compound, system, functional, shortest nonbonded Cl···C distance between adsorbate Cl and surface C [Å], maximum adsorption-induced B–Cl bond length change [Å]
BCl₃ on graphite(0001), "not dissociated, surface concentration 0.77E14 cm-2", r²SCAN+rVV10, 3.52, 0.002